Calculated properties

When Al3BPAsSb2 (Amm2) is calculated with PBEsol+D3(BJ)-ATM, the V/N is 21.9 Å³/atom.

When TiW2 (#164) is calculated with DFT-PBEsol, the E_f is -0.08 eV per atom.

We ran DFT (r2SCAN) on LiTi2C (R3m) and found that its E_f is -0.44 eV per atom.

We ran vdW-DF-C09 on AsF4 (#1) (P = 4.5 GPa) and found that its V/N is 11.3 Å³/atom.